Simulation summary

PBE0-D3(BJ)/SMD//B3LYP-D4 run on Si–N bond-breaking reaction of Si(NHSiH3)2(OH)-NHSiH3 (a cluster representing silicon nitride) with F⁻ and NH4⁺ in water, explicit solvation by 3 extra waters, 1 molar etchant in preassociated form, associative channel (remark: this method missed its lab check; a lower path may exist; ωB97M-V's Si-N barriers are far below those from measured etch rates) finished: activation free energy at 25 °C (largest rise from the reactants or any earlier minimum) = 85.5 kJ/mol, log10 of the Eyring rate constant per bond (s⁻¹) at 25 °C and 1 M preassociated etchant = -2.2
r2SCAN+rVV10 run on vacancy-compensated Er-doped Pca2₁ ZrO2, Er on 12.5% of cation sites and vacancies on 3.12% of O sites, fully relaxed, single Zr28Er4O62 SQS (remark: a more distorted form of the stress-free polar phase is lower) finished: mean Born dynamical charge of Er = 3.96 e, mean Born dynamical charge of Zr = 5.29 e, mean Born dynamical charge of O = -2.65 e
CCSD(T)//ωB97X-D3(BJ) run on the gas-phase dissociative electron attachment e⁻ + IrH → Ir⁻ + H (remark: not checked against measurements) finished: 0 K thermochemical threshold energy = 1.40 eV
r2SCAN meta-GGA run on a-In–Ga–Zn–O with cation ratio In:Ga:Zn = 2:1:1, O atom (bonded to 1 Ga and 3 Zn; 3.51 Å from the defect) at an O vacancy holding one H (charge +1; as H on metal; the missing O was bonded to 1 In, 1 Ga and 1 Zn; nearest metals Zn at 1.7 Å, In at 2.1 Å, Ga at 2.5 Å, Ga at 3.0 Å and Zn at 3.6 Å) (remark: not checked against measurements; a learned potential made the glass; includes a lasting rearrangement of the glass; without the cell's charged background, about 0.2 eV higher per unit of positive charge; with the core hole its sign may differ) finished: initial-state O 1s core-level shift (CLS) from the mean O binding energy in the defect-free film = 0.76 eV, O 1s binding energy shift in the initial-state approximation, relative to the same atom without the defect = 0.27 eV
ωB97M-V//ωB97X-D3(BJ) run on Fe(CO)4⁺ formation from gas-phase FeF(CO)4 (e⁻ + FeF(CO)4 → Fe(CO)4⁺ + F + 2e⁻) (remark: not checked against measurements; a ground state's spin is unsure) finished: 0 K thermochemical threshold energy = 10.92 eV
HSE06-D3(BJ)//r2SCAN+rVV10 run on hydroxylated m-ZrO2(-111) surface (4.5 bridging OH/nm²), reaction HfCp2Me2 → Hf(C5H5)2Me* + Me* (HfCp2Me2 = bis(cyclopentadienyl)dimethylhafnium), 1.33 nm² of surface per supercell (remark: r2SCAN+rVV10 missed its lab check on barriers; a lower path may exist; includes a rearrangement of the surface) finished: activation barrier from the adsorbed state = 0.60 eV
LAK on r2SCAN geometries run on amorphous In-Ga-Zn oxide (In:Ga:Zn = 5:1:6), O atom (bonded to 3 In and 1 Ga; to 2 In and 1 Ga without the defect; 3.79 Å from the defect) at interstitial H (charge -1; as a hydroxyl; nearest metals In at 2.2 Å, Zn at 2.4 Å, Zn at 2.5 Å, In at 2.5 Å and In at 2.9 Å) (remark: such values missed their lab check; a learned potential made the glass; metals trap two of the electrons, and in HSE06 such forms are almost never as stable as charge +1; includes a lasting rearrangement of the glass) finished: oxygen-17 quadrupolar coupling C_Q = -3.30 MHz
r2SCAN+rVV10 on rescaled rev-vdW-DF2 geometries run on Co/Si-terminated CoSi(100) with one Co atom 0.9 Å below the surface replaced by N, N displaced from the lattice site after relaxation (remark: the same calculation in rev-vdW-DF2 missed its lab check on pure metals; the slab may have a lower magnetic state; the clean slab may be magnetic; metastable, as the impurity lies over 1 eV lower away from the site) finished: E_sub (N from NH3(g) − 3/2 H2(g), Co to FM bulk Co) = 2.98 eV